Simulation summary

When the In2GaTe3 (0001) surface in P-3m1 is calculated with r2SCAN+rVV10, the ionization energy is 5.01 eV.